We ran DFT-r2SCAN on InGa2P2As (Cm) and found that its average nearest-neighbor distance at the 4-coordinate As site is 2.497 Å.
We ran DFT-r2SCAN on Hg3AsClI2 (Pm) and found that its average nearest-neighbor distance at the 4-coordinate As site is 2.545 Å.
We ran DFT-r2SCAN on BaNi2As2 (barium nickel arsenide) (C2/m) and found that its average nearest-neighbor distance at the 4-coordinate As site is 2.341 Å.
We ran DFT-HSE06 on Cd3AsClI2 (Pm) and found that its average nearest-neighbor distance at the 4-coordinate As site is 2.571 Å.
When Ba2SrAs2O8 (R-3m) is calculated with DFT-r2SCAN (remark: doubtful: two programs disagree under PBEsol), the average nearest-neighbor distance at the 4-coordinate As site is 1.693 Å.